Calculated properties

OH-terminated α-cristobalite SiO$_2$(101) with 4.9 OH nm⁻² as single silanols, reaction O-BCl2* + H2 → O-BHCl* + HCl (co-reactant's ligand exchange; following O-H* + BCl3 → O-BCl2* + HCl; the grafted B is bonded to one O of the surface), 1.63 nm² cell; r2SCAN+rVV10 (remark: not checked against measurements); adsorption energy E$_{ads}$ of the reactant (negative = exothermic): -0.08 eV; overall reaction energy ΔE (isolated reactants → isolated products): 0.69 eV; E(adsorbed products before desorption) − E(separated reactants): 0.25 eV; desorption energy of the gas-phase product: 0.43 eV